DFT results

MgB2GeO6 (R-3), at 2 GPa; DD-PBE0; absorption edge at α = 10 μm⁻¹ 9.105 eV; reflectance R at λ = 589 nm 6.186 %; real refractive index (589 nm) 1.662; absorption index k at 589 nm 0.000; real refractive index (193 nm) 1.780; absorption index k at 193 nm 0.000
4H-tin(IV) sulfide, at a pressure of 8 GPa; DD-RSH-CAM; absorption edge at α = 10 μm⁻¹ 3.065 eV; reflectance R at λ = 589 nm 26.15 %; real refractive index (589 nm) 3.093; absorption index k at 589 nm 0.001; real refractive index (193 nm) 3.243; absorption index k at 193 nm 2.028 [lab value: SnS2 (P-3m1) at ambient pressure: refractive index 2.16 (along c)]
Sn2La2O5Se2 (No. 139); r²SCAN; absorption edge at α = 10 μm⁻¹ 2.571 eV; reflectance R at λ = 589 nm 20.48 %; real refractive index (589 nm) 2.613; real refractive index (193 nm) 2.265; absorption index k at 193 nm 1.405
SrCuSeF (P4/nmm), +1.5% biaxial strain in the (001) plane, other dimensions held; MS2; absorption edge at α = 10 μm⁻¹ 2.743 eV; reflectance R at λ = 589 nm 21.80 %; real refractive index (589 nm) 2.737; absorption index k at 589 nm 0.188; real refractive index (193 nm) 2.252; absorption index k at 193 nm 2.009
SnGe3Se3Te (No. 38), +2% biaxial strain parallel to (100), zero out-of-plane strain; r2SCAN0; absorption edge at α = 10 μm⁻¹ 1.601 eV; reflectance R at λ = 589 nm 59.52 %; real refractive index (589 nm) 6.796; absorption index k at 589 nm 2.524; real refractive index (193 nm) 1.067; absorption index k at 193 nm 2.128
As2SSe2 (C2/m); r2SCAN+D3(BJ) (remark: doubtful); absorption edge at α = 10 μm⁻¹ 1.274 eV
germanium(IV) fluoride (No. 217); DD-r2SCANH; absorption edge at α = 10 μm⁻¹ 13.13 eV; reflectance R at λ = 589 nm 1.601 %; real refractive index (589 nm) 1.290; absorption index k at 589 nm 0.000; real refractive index (193 nm) 1.315; absorption index k at 193 nm 0.000
PdTeO3 (No. 11), under biaxial strain of +2% in the (001) plane; r²SCAN; absorption edge at α = 10 μm⁻¹ 2.171 eV; reflectance R at λ = 589 nm 24.34 %; real refractive index (589 nm) 2.884; absorption index k at 589 nm 0.404; real refractive index (193 nm) 1.879; absorption index k at 193 nm 1.300
ZnPb2Ge2O7 (No. 113); DD-RSH-CAM; absorption edge at α = 10 μm⁻¹ 5.862 eV; reflectance R at λ = 589 nm 9.682 %; real refractive index (589 nm) 1.903; absorption index k at 589 nm 0.000; real refractive index (193 nm) 2.730; absorption index k at 193 nm 0.536
HAlS2 (No. 31); evGW0@r2SCAN; absorption edge at α = 10 μm⁻¹ 6.133 eV; real refractive index (193 nm) 3.432; absorption index k at 193 nm 0.426
phosphorus (No. 205); rev-vdW-DF2; absorption edge at α = 10 μm⁻¹ 2.107 eV; reflectance R at λ = 589 nm 31.21 %; real refractive index (589 nm) 3.464; absorption index k at 589 nm 0.464; real refractive index (193 nm) 2.776; absorption index k at 193 nm 0.462 [lab value: P (yellow, I-43m): refractive index 2.1442 (at 589 nm, 298 K)]
HfSc2CaO6 (No. 187); r²SCAN; absorption edge at α = 10 μm⁻¹ 4.281 eV; reflectance R at λ = 589 nm 13.73 %; real refractive index (589 nm) 2.177; absorption index k at 589 nm 0.026; real refractive index (193 nm) 2.491; absorption index k at 193 nm 0.940
InSbSSe2 (No. 156), uniaxial strain ∥ [11-20]: -1%; rev-vdW-DF2; absorption edge at α = 10 μm⁻¹ 1.504 eV; reflectance R at λ = 589 nm 44.02 %; real refractive index (589 nm) 3.954; absorption index k at 589 nm 1.926; real refractive index (193 nm) 1.214; absorption index k at 193 nm 1.592
CsIH6 (R-3m); r²SCAN; absorption edge at α = 10 μm⁻¹ 2.146 eV; reflectance R at λ = 589 nm 30.90 %; real refractive index (589 nm) 3.463; absorption index k at 589 nm 0.356; real refractive index (193 nm) 0.614; absorption index k at 193 nm 0.927
AlKFr2Cl6 (No. 225); TPSSh; absorption edge at α = 10 μm⁻¹ 7.089 eV; reflectance R at λ = 589 nm 6.764 %; real refractive index (589 nm) 1.703; absorption index k at 589 nm 0.000; real refractive index (193 nm) 2.029; absorption index k at 193 nm 0.074
TaLu2LaO7 (No. 63); SCAN+rVV10; absorption edge at α = 10 μm⁻¹ 4.690 eV; reflectance R at λ = 589 nm 13.88 %; real refractive index (589 nm) 2.188; absorption index k at 589 nm 0.000; real refractive index (193 nm) 2.481; absorption index k at 193 nm 0.911